HSE06 run on diamond cubic Si (space group No. 227), Zn–Ge defect pair (ZnSi–GeSi), charge +1, spin 3/2, about C3v symmetry, nucleus: Si with 4 Si at 2.36 Å, 6.01 Å from the atom with the most spin, mean of 3 alike (remark: the ground state is unsure; probably depends on the cell's size; sensitive to the k-mesh; the isotropic part lacks core polarization) finished: isotropic ²⁹Si hyperfine coupling a = -2.99 MHz, axial ²⁹Si hyperfine coupling b (A∥ = a + 2b) = -1.64 MHz
DD-PBE0 on HSE06 geometries run on 4H-SiC, vacancy–Ti defect pair (VC–TiSi), 4H polytype, charge -1, spin 1/2, on the hexagonal site of C and the quasi-cubic site of Si, about Cs symmetry, nucleus: Si with 3 C at 1.90 to 1.91 Å and 1 Ti at 2.63 Å, 2.63 Å from the atom with the most spin (remark: the isotropic part lacks core polarization) finished: isotropic ²⁹Si hyperfine coupling a = 31.1 MHz, axial ²⁹Si hyperfine coupling b (A∥ = a + 2b) = 1.53 MHz
PBEsol on HSE06 geometries run on alpha-quartz SiO2, Si-site Ir (IrSi), charge 0, spin 3/2, about C1 symmetry, nucleus: Si with 4 O at 1.61 to 1.62 Å, 3.18 Å from the atom with the most spin (remark: the isotropic part lacks core polarization) finished: isotropic ²⁹Si hyperfine coupling a = -4.83 MHz, axial ²⁹Si hyperfine coupling b (A∥ = a + 2b) = -0.80 MHz
DD-PBE0 on HSE06 geometries run on β-Si3N4, P–C defect pair (PSi–CN), charge -1, spin 1/2, on the N site with 3 Si at a mean 1.74 Å, about Cs symmetry, nucleus: Si with 4 N at 1.71 to 1.75 Å, 2.91 Å from the atom with the most spin, mean of 2 alike (remark: this charge is never the stable one; the isotropic part lacks core polarization) finished: isotropic ²⁹Si hyperfine coupling a = -12.2 MHz, axial ²⁹Si hyperfine coupling b (A∥ = a + 2b) = -0.46 MHz